## bare MgO(100), B atom (in B2H6; bonded to 4 H) of reacted B2H6 (rearranged), coverage 0.71 per nm²
r²SCAN+rVV10 results
remark: other products may be lower
shortest B–H bond length: 1.20 Å
max. B-H bond distance: 1.28 Å
height h above the top non-H atom of the adsorbate-free slab: 2.7 Å

## amorphous HfO2 with 6.7 OH per nm², B atom (bonded to 3 H, and to O of the surface) of intact adsorbed BH3, coverage 0.84 per nm²
r²SCAN+rVV10 results
remark: one small patch, and a learned potential made the glass
shortest B–H bond length: 1.21 Å
max. B-H bond distance: 1.25 Å
B–O bond length to the surface: 1.51 Å
height h above the top non-H atom of the adsorbate-free slab: -2.1 Å